When HfO2 (amorphous, initially bare) after HF adsorption to a surface coverage of 15.1 per square nanometer (1.20 nm² cell) is calculated with r2SCAN+rVV10 (remark: a rebuilt layer, which a real surface needn't reach; one patch of a glass that a learned potential made), the average Bader charge on added H atoms coordinated to 1 O is 0.66 e and the mean H-O bond distance for added H coordinated to 1 O is 0.990 Å.